Calculated properties

| Compound | Space group | Case | Theory | Remark | Result |
|---|---|---|---|---|---|
| monoclinic HfO2 | P21/c | Ti on Hf's site next to interstitial N, charge +2, spin 1/2, about C1 symmetry | hybrid DFT (HSE06) | - | total spin population on the Hf atoms 0.01 electrons; total spin population on the N atoms 0.68 electrons; total spin population on the O atoms 0.30 electrons; total spin population on the Ti atoms 0.00 electrons |
| HfZrO4 | Pc | S on O's site, polar orthorhombic phase, Hf and Zr in alternate (001) planes, charge +1, spin 1/2, on the O site with 2 Hf and 1 Zr at a mean 2.11 Å, about C1 symmetry | hybrid DFT (HSE06) | this charge is never the stable one | total spin population on the Hf atoms -0.01 electrons; total spin population on the O atoms 0.36 electrons; total spin population on the S atoms 0.65 electrons; total spin population on the Zr atoms -0.01 electrons |